At the HSE06 level, Pb substituting for Ga in ZnInGaO4 [R3m, No. 160] shows a distance from the Pb atom to its nearest neighbour, O (charge +1) of 2.06 Å, a displacement of the Pb atom from the lattice site (charge +1) of 0.03 Å, a distance from the Pb atom to its nearest neighbour, O (charge 0) of 2.15 Å, a displacement of the Pb atom from the lattice site (charge 0) of 0.06 Å, a distance from the Pb atom to its nearest neighbour, O (charge -1) of 2.25 Å and a displacement of the Pb atom from the lattice site (charge -1) of 0.13 Å.

At the HSE06 level, Pb substituting for Bi in Aurivillius-phase SrBi2Ta2O9 [Cmc21, No. 36] (remark: this charge state isn't settled) shows a distance from the Pb atom to its nearest neighbour, O (charge +1) of 2.11 Å, a displacement of the Pb atom from the lattice site (charge +1) of 0.30 Å, a distance from the Pb atom to its nearest neighbour, O (charge -1) of 2.37 Å and a displacement of the Pb atom from the lattice site (charge -1) of 0.19 Å.

According to DD-RSH-CAM, Pb on Al's site in alpha-Al2O3 [R-3c] has a distance from the Pb atom to its nearest neighbour, O (charge +1) of 2.01 Å, a displacement of the Pb atom from the lattice site (charge +1) of 0.15 Å, a distance from the Pb atom to its nearest neighbour, O (charge 0) of 2.09 Å, a displacement of the Pb atom from the lattice site (charge 0) of 0.32 Å, a distance from the Pb atom to its nearest neighbour, O (charge -1) of 2.17 Å and a displacement of the Pb atom from the lattice site (charge -1) of 0.46 Å.

According to DD-RSH-CAM, Pb substituting for Mg in MgO [Fm-3m, No. 225] has a distance from the Pb atom to its nearest neighbour, O (charge +2) of 2.11 Å, a displacement of the Pb atom from the lattice site (charge +2) of 0.00 Å, a distance from the Pb atom to its nearest neighbour, O (charge +1) of 2.23 Å, a displacement of the Pb atom from the lattice site (charge +1) of 0.00 Å, a distance from the Pb atom to its nearest neighbour, O (charge 0) of 2.33 Å and a displacement of the Pb atom from the lattice site (charge 0) of 0.00 Å.

According to r²SCAN, Pb substituting for Sn in ordered inverse spinel Zn2SnO4 [P4122, No. 91] has a distance from the Pb atom to its nearest neighbour, O (charge 0) of 2.11 Å and a displacement of the Pb atom from the lattice site (charge 0) of 0.05 Å.

According to r²SCAN, Pb substituting for Zr in baddeleyite (ZrO2) has a distance from the Pb atom to its nearest neighbour, O (charge 0) of 2.11 Å and a displacement of the Pb atom from the lattice site (charge 0) of 0.04 Å.

According to HSE06, Pb on Hf's site in HfO2 [P42/nmc] (remark: this charge state isn't settled) has a distance from the Pb atom to its nearest neighbour, O (charge +2) of 2.04 Å, a displacement of the Pb atom from the lattice site (charge +2) of 0.27 Å, a distance from the Pb atom to its nearest neighbour, O (charge 0) of 2.08 Å, a displacement of the Pb atom from the lattice site (charge 0) of 0.00 Å, a distance from the Pb atom to its nearest neighbour, O (charge -2) of 2.41 Å and a displacement of the Pb atom from the lattice site (charge -2) of 0.00 Å.

At the DD-RSH-CAM level, Pb on Y's site in cubic Y2O3 [Ia-3] (on the 8a site with 6 O neighbours at a mean 2.28 Å) shows a distance from the Pb atom to its nearest neighbour, O (charge +1) of 2.18 Å, a displacement of the Pb atom from the lattice site (charge +1) of 0.00 Å, a distance from the Pb atom to its nearest neighbour, O (charge -1) of 2.50 Å, a displacement of the Pb atom from the lattice site (charge -1) of 0.00 Å, a distance from the Pb atom to its nearest neighbour, O (charge -2) of 2.50 Å and a displacement of the Pb atom from the lattice site (charge -2) of 0.33 Å.

At the DD-RSH-CAM level, Pb on Ti's site in anatase TiO2 [I41/amd] (remark: this charge state isn't settled) shows a distance from the Pb atom to its nearest neighbour, O (charge 0) of 2.08 Å, a displacement of the Pb atom from the lattice site (charge 0) of 0.00 Å, a distance from the Pb atom to its nearest neighbour, O (charge -2) of 2.24 Å and a displacement of the Pb atom from the lattice site (charge -2) of 0.01 Å.

At the HSE06 level, Pb on Si's site in Si2ON2 [Cmc21] (remark: this charge state isn't settled) shows a distance from the Pb atom to its nearest neighbour, O (charge 0) of 1.99 Å, a displacement of the Pb atom from the lattice site (charge 0) of 0.21 Å, a distance from the Pb atom to its nearest neighbour, O (charge -2) of 2.13 Å, a displacement of the Pb atom from the lattice site (charge -2) of 1.65 Å, a distance from the Pb atom to its nearest neighbour, N (charge -4) of 2.31 Å and a displacement of the Pb atom from the lattice site (charge -4) of 1.65 Å.

According to HSE06, Pb substituting for In in bixbyite In2O3 [Ia-3, No. 206] (Wyckoff 24d, CN = 6 (O), d_avg = 2.19 Å) has a distance from the Pb atom to its nearest neighbour, O (charge +1) of 2.13 Å and a displacement of the Pb atom from the lattice site (charge +1) of 0.01 Å.

According to DD-RSH-CAM, Pb on Ta's site in B-Ta2O5 [C2/c] has a distance from the Pb atom to its nearest neighbour, O (charge +1) of 1.99 Å, a displacement of the Pb atom from the lattice site (charge +1) of 0.31 Å, a distance from the Pb atom to its nearest neighbour, O (charge 0) of 2.05 Å, a displacement of the Pb atom from the lattice site (charge 0) of 0.14 Å, a distance from the Pb atom to its nearest neighbour, O (charge -1) of 2.02 Å and a displacement of the Pb atom from the lattice site (charge -1) of 0.03 Å.

According to r²SCAN, Pb substituting for Ga in alpha-Ga2O3 [R-3c, No. 167] has a distance from the Pb atom to its nearest neighbour, O (charge +1) of 2.06 Å, a displacement of the Pb atom from the lattice site (charge +1) of 0.09 Å, a distance from the Pb atom to its nearest neighbour, O (charge 0) of 2.15 Å, a displacement of the Pb atom from the lattice site (charge 0) of 0.27 Å, a distance from the Pb atom to its nearest neighbour, O (charge -1) of 2.24 Å and a displacement of the Pb atom from the lattice site (charge -1) of 0.42 Å.